DFT results

crystal & functional & remark & migration activation energy E_m of interstitial(cy) Cr parallel to [1-10] [eV] & migration activation energy E_m of interstitial(cy) Cr parallel to [11-4] [eV] \\
\hline
chromium grain boundary diffusion in fcc gold at the Σ9 (221)[1-10] symmetric tilt GB & DFT-r2SCAN & this method missed its lab check; may depend on the cell's width & 0.56 & 0.59 \\